Simulation summary

compound; space group; case; functional; cleaving energy [J/m^2]
TaWMoSe₆; No. 8; sheet, 2L; r²SCAN+D3(BJ); 0.52